Calculations on Fe2Ir(001) surface (space group C2/m) (film thickness 17.5 Å) with r2SCAN meta-GGA yield a mean nearest-neighbour distance of 2.513 Å, a film thickness t from the outermost nuclear positions of 15.86 Å and a shortest nearest-neighbor distance of 2.477 Å.
With DFT (PBEsol), we obtain for a (010)-oriented film of TaRu (thickness of about 10 Å, with substitution of the outermost Ru by Ni) a mean nearest-neighbour distance of 2.629 Å, a vertical distance between the top and bottom atoms of 9.210 Å and a distance from a substituent to the closest unsubstituted atom of the slab of 2.558 Å.
With r2SCAN meta-GGA, we obtain for the (010) surface of CuGe3As4 (space group Pmn21) (13.3 Å film) a mean nearest-neighbour distance of 2.391 Å, a film thickness t from the outermost nuclear positions of 11.49 Å and a shortest nearest-neighbor distance of 2.334 Å.
With r2SCAN meta-GGA, we obtain for the (001) surface plane of GeTe2 (germanium ditelluride) (space group C2/c) (film thickness 14.4 Å) a mean nearest-neighbour distance of 2.606 Å, a film thickness t from the outermost nuclear positions of 12.39 Å and a shortest nearest-neighbor distance of 2.584 Å.
With r2SCAN meta-GGA, we obtain for HfCoSi(100) surface (space group I4/mmm) (film thickness 3.7 Å) a mean nearest-neighbour distance of 2.403 Å, a film thickness t from the outermost nuclear positions of 2.203 Å and a shortest nearest-neighbor distance of 2.336 Å.
Calculations on the (010) surface of LiO3 (space group Imm2) (5.0 Å film) with r2SCAN meta-GGA yield a mean nearest-neighbour distance of 1.473 Å, a film thickness t from the outermost nuclear positions of 4.538 Å and a shortest nearest-neighbor distance of 1.298 Å.
Calculations on SrSbO2Cl(100) surface (space group Cmcm) (film thickness 11.3 Å) with HSE06 hybrid DFT yield a mean nearest-neighbour distance of 2.322 Å, a film thickness t from the outermost nuclear positions of 11.47 Å and a shortest nearest-neighbor distance of 1.961 Å.
With r2SCAN meta-GGA, we obtain for LaRuNiGa2(100) surface (space group P4/nmm) (film thickness 4.3 Å) a mean nearest-neighbour distance of 2.420 Å, a film thickness t from the outermost nuclear positions of 3.218 Å and a shortest nearest-neighbor distance of 2.359 Å.